Computed values

BaF4OV (Fdd2) | r²SCAN+U | net magnetization: 0.1 Bohr magnetons per atom
Cl5CsCuRb2 (I422) | r²SCAN+U+rVV10 | net magnetization: 0.1 Bohr magnetons per atom
orthorhombic BFe3 | r2SCAN | net magnetization: 1.8 Bohr magnetons per atom
AuMg4Y5 (P4/mmm) | r2SCAN | net magnetization: 0.1 Bohr magnetons per atom
PuMnGe (P63/mmc) | r2SCAN | net magnetization: 0.5 Bohr magnetons per atom
Sc5Ga2Te2 (Cmce) | r2SCAN | net magnetization: 0.3 Bohr magnetons per atom
FeMo3NNi (P213) | r2SCAN | net magnetization: 0.5 Bohr magnetons per atom
As2Cs5Pt (P63/mmc) | r²SCAN+rVV10 | net magnetization: 0.1 Bohr magnetons per atom
Cl6K2MnZn (R-3) | r²SCAN+U | net magnetization: 0.0 Bohr magnetons per atom
La6RuTe5 (C2/m) | r²SCAN+rVV10 | net magnetization: 0.0 Bohr magnetons per atom
K2NpSbTe4 (P2/m) | r²SCAN+rVV10 | net magnetization: 0.0 Bohr magnetons per atom
Ag2FeSc6 (Amm2) | r2SCAN | net magnetization: 0.2 Bohr magnetons per atom